Q: What does r2SCAN give for CuAs2 (P21/c)?
A: The cell volume per atom is 19.4 Å³/atom.